First-principles data

Formula	Space group	System	Functional	Remark	Result
β-Si3N4	P63/m, No. 176	Si_N, N sublattice position coordinated by 3 Si atoms, mean separation 1.73 Å, total spin magnetization 1 μB (charge state +2), 0 μB (charge state +1)	HISS	such barriers missed their lab check, and real ones can be far lower	classical capture barrier from the configuration-coordinate curves (hole capture at charge +1) 0.02 eV; Marcus capture barrier (hole capture at charge +1) 0.03 eV
wurtzite GaN	P63mc	Ge on N's site, net spin 2 μB at charge +3 and 3 μB at charge +2	HSE06 hybrid DFT	one charge is never the lowest (negative U); the same atoms are lower as another defect; the spin is unsure; a lower electronic state was found; the carrier changes its orbital on the way; one vibration describes it poorly; from an extrapolated curve; such barriers missed their lab check, and real ones can be far lower	classical capture barrier from the configuration-coordinate curves (electron capture at charge +3) 0.18 eV
ordered Hf0.5Zr0.5O2	Pc, No. 7	Mg_Hf, net magnetization 0 μB (q = 0), 1 μB (q = -1)	r2SCAN meta-GGA	the same atoms are lower as another defect; one charge is never the lowest (negative U); one vibration describes it poorly; the host also self-traps holes; such barriers missed their lab check, and real ones can be far lower	classical capture barrier from the configuration-coordinate curves (hole capture at charge -1) 0.55 eV
α-quartz SiO2	-	Li_i, net magnetization 1 μB (q = 0), 0 μB (q = -1)	HSE06 hybrid DFT	one charge is never the lowest (negative U); one vibration describes it poorly; such barriers missed their lab check, and real ones can be far lower	classical capture barrier from the configuration-coordinate curves (electron capture at charge 0) 0.40 eV; Marcus capture barrier (electron capture at charge 0) 0.04 eV; Marcus capture barrier (hole capture at charge -1) 1.46 eV
4H-SiC	P63mc, No. 186	Ag_i, total magnetic moment 1 μB for q = 0 and 0 μB for q = -1, metastable configuration at q = -1	HSE06 hybrid DFT	one charge is never the lowest (negative U); such barriers missed their lab check, and real ones can be far lower	classical capture barrier from the configuration-coordinate curves (electron capture at charge 0) 0.01 eV; Marcus capture barrier (electron capture at charge 0) 0.01 eV; Marcus capture barrier (hole capture at charge -1) 2.45 eV
beta-Ga2O3	C2/m, No. 12	As_O, O sublattice position coordinated by 4 Ga atoms, mean separation 2.01 Å, total spin magnetization 1 μB (charge state +4), 0 μB (charge state +3)	HISS	it has rearranged away from the named sites; one charge is never the lowest (negative U); an unsure charge correction; one vibration describes it poorly; such barriers missed their lab check, and real ones can be far lower	classical capture barrier from the configuration-coordinate curves (electron capture at charge +4) 0.92 eV; Marcus capture barrier (electron capture at charge +4) 0.28 eV
diamond cubic Si	Fd-3m	Au on Si's site next to interstitial F, net spin 2 μB at charge 0 and 1 μB at charge -1	r2SCAN meta-GGA	it has rearranged away from the named sites; the spin is unsure; a lower electronic state was found; one vibration describes it poorly; such barriers missed their lab check, and real ones can be far lower	classical capture barrier from the configuration-coordinate curves (electron capture at charge 0) 0.01 eV; Marcus capture barrier (electron capture at charge 0) 0.00 eV; Marcus capture barrier (hole capture at charge -1) 0.39 eV
monoclinic HfO2	P21/c, No. 14	Ta_i, net magnetization 0 μB (q = +3), 1 μB (q = +2)	r2SCAN meta-GGA	the spin is unsure; a lower electronic state was found; the host also self-traps holes; such barriers missed their lab check, and real ones can be far lower	classical capture barrier from the configuration-coordinate curves (hole capture at charge +2) 1.03 eV; Marcus capture barrier (hole capture at charge +2) 0.80 eV
diamond-cubic Ge	-	Rh_Ge, net magnetization 1 μB (q = 0), 0 μB (q = -1)	HSE06 hybrid DFT	from an extrapolated curve; such barriers missed their lab check, and real ones can be far lower	classical capture barrier from the configuration-coordinate curves (hole capture at charge -1) 0.12 eV
B4 ZnO	-	N_i, total magnetic moment 1 μB for q = +2 and 2 μB for q = +1, metastable configuration at q = +2	HSE06 hybrid DFT	one charge is never the lowest (negative U); such barriers missed their lab check, and real ones can be far lower	classical capture barrier from the configuration-coordinate curves (electron capture at charge +2) 0.21 eV; classical capture barrier from the configuration-coordinate curves (hole capture at charge +1) 0.29 eV
alpha-Al2O3	R-3c	Rh on Al's site, net spin 1 μB at charge -1 and 2 μB at charge -2	HSE06 hybrid DFT	the carrier changes its orbital on the way; such barriers missed their lab check, and real ones can be far lower	classical capture barrier from the configuration-coordinate curves (electron capture at charge -1) 0.01 eV; Marcus capture barrier (electron capture at charge -1) 0.01 eV
monoclinic ZrO2	P21/c, No. 14	Mo_Zr, net magnetization 0 μB (q = +2), 1 μB (q = +1)	HSE06 hybrid DFT	the host also self-traps holes; such barriers missed their lab check, and real ones can be far lower	classical capture barrier from the configuration-coordinate curves (hole capture at charge +1) 0.48 eV; Marcus capture barrier (hole capture at charge +1) 0.36 eV
ZnGaInO4	P2/m, No. 10	(Li_Zn–Vac_In) defect complex, cations ordered, In site, first shell of 6 O with mean distance 2.19 Å, m_tot = 1 μB at q = -1 and 2 μB at q = -2, metastable (not lowest-energy) state at q = -1	HSE06 hybrid DFT	may be a broken-symmetry spin state; one charge is never the lowest (negative U); such barriers missed their lab check, and real ones can be far lower	classical capture barrier from the configuration-coordinate curves (electron capture at charge -1) 0.36 eV
bixbyite In2O3	-	Bi_In, 6-coordinate In site, mean In–O bond length 2.19 Å, spin-only moments 0 μB (charge +2) and 1 μB (charge +1), charge +2 in a higher-lying local minimum	DD-r2SCAN	the host also self-traps holes; such barriers missed their lab check, and real ones can be far lower	classical capture barrier from the configuration-coordinate curves (hole capture at charge +1) 0.35 eV